DFT results

Within r2SCAN+rVV10, monoclinic Tl3Sm2TmSe6 in C2/m is found to have a CBM effective mass of 0.81 mₑ.